Simulation summary

When the (11-20) surface of In2GaN2As in P3m1 (7.2 Å film) is calculated with PBEsol, the mean nearest-neighbour distance is 2.095 Å, the film thickness (nucleus to nucleus) is 7.078 Å and the smallest interatomic separation is 1.863 Å.

We ran PBE on the ordered Mg0.5Zn0.5O(10-10) surface in R-3m (5.3-Å-thick slab) and found that its mean nearest-neighbour distance is 1.930 Å, its film thickness (nucleus to nucleus) is 5.820 Å and its smallest interatomic separation is 1.772 Å.

We ran PBEsol on the lacunar spinel V4GaS8(001) surface in F-43m (4.8-Å-thick slab) and found that its mean nearest-neighbour distance is 2.267 Å, its film thickness (nucleus to nucleus) is 2.794 Å and its smallest interatomic separation is 2.239 Å.

When the (001) surface of Ta2NbSi6 in C222 (13.1 Å film) is calculated with PBEsol, the mean nearest-neighbour distance is 2.575 Å, the film thickness (nucleus to nucleus) is 11.12 Å and the smallest interatomic separation is 2.526 Å.

When the Fe4B3(001) surface in C2/c (11.2-Å-thick slab) is calculated with PBE, the mean nearest-neighbour distance is 1.944 Å, the film thickness (nucleus to nucleus) is 10.17 Å and the smallest interatomic separation is 1.802 Å.

We ran PBE on the R-Nb2O5(100) surface (6.5-Å-thick slab) and found that its mean nearest-neighbour distance is 1.854 Å, its film thickness (nucleus to nucleus) is 4.611 Å and its smallest interatomic separation is 1.784 Å.

We ran PBE on the WZ InP(10-10) surface (10.9-Å-thick slab) and found that its mean nearest-neighbour distance is 2.540 Å, its film thickness (nucleus to nucleus) is 9.053 Å and its smallest interatomic separation is 2.477 Å.

We ran PBEsol on the Ti2PtNiSi2(010) surface in P21/m (3.7-Å-thick slab) and found that its mean nearest-neighbour distance is 2.394 Å, its film thickness (nucleus to nucleus) is 2.435 Å and its smallest interatomic separation is 2.275 Å.

We ran r2SCAN+D3(BJ) on a freestanding sheet of Bi3SbTe6 in Cm (2-layer-thick film) and found that its mean nearest-neighbour distance is 3.054 Å, its vertical height h between the lowest and highest atoms is 18.01 Å and its mean interlayer d-spacing is 10.51 Å.

We ran PBEsol on the Ga3PAs2(100) surface in Pmn21 (7.9-Å-thick slab) and found that its mean nearest-neighbour distance is 2.384 Å, its film thickness (nucleus to nucleus) is 6.575 Å and its smallest interatomic separation is 2.324 Å.

When the YSc2N3(010) surface in Immm (9.4-Å-thick slab) is calculated with PBE, the mean nearest-neighbour distance is 2.234 Å, the film thickness (nucleus to nucleus) is 7.093 Å and the smallest interatomic separation is 2.193 Å.

We ran PBEsol on the ZrTiCoSi2(100) surface in I-4m2 (3.8-Å-thick slab) and found that its mean nearest-neighbour distance is 2.410 Å, its film thickness (nucleus to nucleus) is 3.252 Å and its smallest interatomic separation is 2.286 Å.

We ran PBEsol on the ordered W0.5Mo0.5Si2(100) surface in C2/m (15.6-Å-thick slab) and found that its mean nearest-neighbour distance is 2.559 Å, its film thickness (nucleus to nucleus) is 14.16 Å and its smallest interatomic separation is 2.511 Å.

We ran r2SCAN on the ZrTi2N3(100) surface in C2/m (19.6-Å-thick slab) and found that its mean nearest-neighbour distance is 2.110 Å, its film thickness (nucleus to nucleus) is 17.53 Å and its smallest interatomic separation is 1.982 Å.

We ran PBEsol on the Mg6SiGe2(001) surface in Immm (13.5-Å-thick slab) and found that its mean nearest-neighbour distance is 2.721 Å, its film thickness (nucleus to nucleus) is 11.32 Å and its smallest interatomic separation is 2.686 Å.

When a freestanding sheet of Hf3S4Se2 in C2/m (1-layer-thick film) is calculated with PBE+D3(BJ), the mean nearest-neighbour distance is 2.562 Å, the vertical height h between the lowest and highest atoms is 3.307 Å, the a-axis lattice constant is 3.651 Å and the lattice parameter b is 18.93 Å.

We ran PBE on the 2H-CuGaO2(11-20) surface in P63/mmc (7.6-Å-thick slab) and found that its mean nearest-neighbour distance is 1.880 Å, its film thickness (nucleus to nucleus) is 6.151 Å and its smallest interatomic separation is 1.850 Å.

When the (111) surface of Ni in Fm-3m (10.0 Å film) is calculated with PBEsol, the mean nearest-neighbour distance is 2.431 Å, the film thickness (nucleus to nucleus) is 7.939 Å and the smallest interatomic separation is 2.428 Å.

When the CaAl2PbSi(11-20) surface in P3m1 (4.3-Å-thick slab) is calculated with PBE, the mean nearest-neighbour distance is 2.661 Å, the film thickness (nucleus to nucleus) is 3.505 Å and the smallest interatomic separation is 2.484 Å.

We ran PBE on the ordered Mg0.25Zn0.75O(010) surface in Amm2 (11.9-Å-thick slab) and found that its mean nearest-neighbour distance is 1.932 Å, its film thickness (nucleus to nucleus) is 10.89 Å and its smallest interatomic separation is 1.868 Å.

We ran PBEsol on the NiCo2SiGe(11-20) surface in P3m1 (7.6-Å-thick slab) and found that its mean nearest-neighbour distance is 2.306 Å, its film thickness (nucleus to nucleus) is 5.981 Å and its smallest interatomic separation is 2.182 Å.

We ran PBEsol on the (11-20) surface of PtSeTe in P3m1 (3.9 Å film) and found that its mean nearest-neighbour distance is 2.425 Å, its film thickness (nucleus to nucleus) is 2.993 Å and its smallest interatomic separation is 2.348 Å.

When the CdScInO4(11-20) surface in R3m (8.7-Å-thick slab) is calculated with PBE, the mean nearest-neighbour distance is 2.096 Å, the film thickness (nucleus to nucleus) is 7.471 Å and the smallest interatomic separation is 1.933 Å.

We ran PBEsol on the Fe2PtNi(110) surface in Pmmm (8.5-Å-thick slab) and found that its mean nearest-neighbour distance is 2.481 Å, its film thickness (nucleus to nucleus) is 6.412 Å and its smallest interatomic separation is 2.433 Å.

We ran PBE on the CoAg(11-20) surface in R-3m (5.4-Å-thick slab) and found that its mean nearest-neighbour distance is 2.464 Å, its film thickness (nucleus to nucleus) is 4.327 Å and its smallest interatomic separation is 2.281 Å.

We ran PBEsol on the ordered Mg0.25Cd0.75S(010) surface in P21/m (9.5-Å-thick slab) and found that its mean nearest-neighbour distance is 2.577 Å, its film thickness (nucleus to nucleus) is 7.675 Å and its smallest interatomic separation is 2.426 Å.

We ran PBEsol on the (10-10) surface of wurtzite ZnTe in P63mc (3.7 Å film) and found that its mean nearest-neighbour distance is 2.558 Å, its film thickness (nucleus to nucleus) is 1.874 Å and its smallest interatomic separation is 2.558 Å.

When the HfO2(100) surface in P42/nmc (8.9-Å-thick slab) is calculated with PBEsol (remark: doubtful), the mean nearest-neighbour distance is 2.058 Å and the smallest interatomic separation is 2.012 Å.

When the InGaNAs(11-20) surface in R3m (7.2-Å-thick slab) is calculated with PBEsol, the mean nearest-neighbour distance is 2.155 Å, the film thickness (nucleus to nucleus) is 6.857 Å and the smallest interatomic separation is 1.913 Å.

When the BaCu(10-10) surface in P63/mmc (7.8-Å-thick slab) is calculated with PBE, the mean nearest-neighbour distance is 2.846 Å, the film thickness (nucleus to nucleus) is 6.345 Å and the smallest interatomic separation is 2.456 Å.

When a freestanding sheet of ordered Bi2Te1.5S1.5 is calculated with PBE, the mean nearest-neighbour distance is 2.876 Å, the vertical height h between the lowest and highest atoms is 7.847 Å, the a-axis lattice constant is 4.231 Å, the lattice parameter b is 7.264 Å, the average distance between Te and its 3 nearest neighbours is 3.101 Å and the average distance between S and its 3 nearest neighbours is 2.864 Å.

We ran PBEsol on the VNbCN(11-20) surface in P3m1 (4.3-Å-thick slab) and found that its mean nearest-neighbour distance is 1.983 Å, its film thickness (nucleus to nucleus) is 2.856 Å and its smallest interatomic separation is 1.892 Å.